Simulation summary

According to DFT (r2SCAN), Hf7B6CN2 (Cmmm) has a ΔHf of -1.20 eV atom⁻¹.